Calculated properties

Ga$_{2}$PbS$_{4}$ [Fddd] by r2SCAN+rVV10 → G-modulus 25 GPa, E 65 GPa
CoSnTe [Pbca] by DFT-r2SCAN → G-modulus 68 GPa, E 164 GPa